DFT results

According to TASK on r²SCAN geometries, Bi-substituted 4H-SiC (P63mc, 2.08% of Si atoms replaced, dopant density 1.0×10²¹ cm⁻³) (periodic array of neutral dopants, site beside 4 C (quasi-cubic), at the undoped r2SCAN lattice, site symmetry 3m, no spin-orbit coupling) (remark: not checked against measurements; another form is close in energy, and other methods may prefer it) has a proportion of the CBM wavefunction residing on Bi of 6.0 % and a minority-minus-majority spin splitting of the conduction band minimum (CBM) of 0.011 eV.